Computed values

NbGa3 (I4/mmm)
functional: PBE
density of states within about 0.2 eV of the Fermi energy: 0.165 states/eV per atom
⟨vF⟩: 3.342 10⁵ m/s

antiperovskite ZnCNi3
functional: r2SCAN
density of states within about 0.2 eV of the Fermi energy: 0.790 states/eV per atom

trigonal ordered Ta1.5Nb1.5C2 (No. 156)
functional: r2SCAN
density of states within about 0.2 eV of the Fermi energy: 0.564 states/eV per atom

rhombohedral CuZnSe2 (No. 160), biaxially strained by +2% in the (0001) plane, cell otherwise fixed
functional: r2SCAN
density of states within about 0.2 eV of the Fermi energy: 0.523 states/eV per atom
⟨vF⟩: 4.254 10⁵ m/s
E(ε) − E(0): 8.345 meV per atom
mean biaxial stress (tension positive): 2.995 GPa

BiNbSe4 (P-6m2), -3.6% biaxial strain in the (0001) plane
functional: r2SCAN
density of states within about 0.2 eV of the Fermi energy: 0.802 states/eV per atom

hexagonal TaCo (No. 187)
functional: PBE
density of states within about 0.2 eV of the Fermi energy: 1.288 states/eV per atom
⟨vF⟩: 2.766 10⁵ m/s
spin polarisation near the Fermi level: -25.80 %
largest local spin magnetic moment μ_spin: 0.859 μB

Ti3Mo3Al4 (Amm2), +1.12% shear strain between [001] and [100]
functional: LDA
density of states within about 0.2 eV of the Fermi energy: 0.427 states/eV per atom
E(ε) − E(0): 0.775 meV per atom
shearing stress: 1.476 GPa

monoclinic Si5C3 (No. 6), uniaxially strained by -1% along [100]
functional: PBEsol
density of states within about 0.2 eV of the Fermi energy: 0.143 states/eV per atom
E(ε) − E(0): 1.233 meV per atom
longitudinal stress in uniaxial tension (+) or compression (−): -2.904 GPa